compound, space group, system, functional, result
rhombohedral LAO, -, ε_biax = +2% in the (0001) plane, DFT-LDA, CBM effective mass 0.94 m0
Sn2Se3S, Cm, -, PBE+D3(BJ), "lattice parameter a 13.61 Å; lattice constant b 3.799 Å; lattice constant c 6.572 Å; D_calc 5.641 g/cm^3; average nearest-neighbour interatomic distance 2.665 Å; ∠(a, c) of the conventional cell 118.7 degrees"